1. Si/Ti-terminated Ti<sub>5</sub>Si<sub>3</sub>(0001) with an adlayer of Cl atoms, slab cell with a surface area of 1.44 nm²: optB88-vdW//rev-vdW-DF2 (remark: not checked against measurements; the surface itself rearranges; its magnetic state may differ from rev-vdW-DF2's; the program warned about an electronic state) mean reaction energy per adsorbate for forming the adlayer from Cl<sub>2</sub>(g), at 9.7 nm⁻² -2.16 eV
2. Mo(111) bearing a Cp adlayer, slab cell with a surface area of 1.2 nm²: rev-vdW-DF2 (remark: not checked against measurements) mean formation energy per adsorbate at 0.8 per nm², against CH<sub>4</sub>(g) and H<sub>2</sub>(g) 3.61 eV, mean formation energy per adsorbate at 1.7 per nm², against CH<sub>4</sub>(g) and H<sub>2</sub>(g) 3.80 eV, mean formation energy per adsorbate at 2.5 per nm², against CH<sub>4</sub>(g) and H<sub>2</sub>(g) 3.90 eV, mean formation energy per adsorbate at 3.3 per nm², against CH<sub>4</sub>(g) and H<sub>2</sub>(g) 4.04 eV, mean formation energy per adsorbate at 4.2 per nm², against CH<sub>4</sub>(g) and H<sub>2</sub>(g) 4.49 eV
3. adlayer of PtCp on Si-terminated PtSi(011) (axes b < a < c), slab cell with a surface area of 1.58 nm²: RPBE//rev-vdW-DF2 (remark: not checked against measurements; lies above a mixture of thinner and denser layers in rev-vdW-DF2) average formation energy per adsorbate with respect to solid Pt, CH<sub>4</sub> gas and H<sub>2</sub> gas, 1.3 adsorbates/nm² 6.03 eV
4. adsorbed layer of bromine atoms on the Si termination of hexagonal-phase MoSi<sub>2</sub>(10-11), slab cell with a surface area of 1.07 nm²: RPBE//rev-vdW-DF2 (remark: not checked against measurements) mean reaction energy per adsorbate for forming the adlayer from Br<sub>2</sub>(g), at 0.9 nm⁻² -1.41 eV, mean reaction energy per adsorbate for forming the adlayer from Br<sub>2</sub>(g), at 2.8 nm⁻² -1.29 eV, mean reaction energy per adsorbate for forming the adlayer from Br<sub>2</sub>(g), at 3.7 nm⁻² -1.27 eV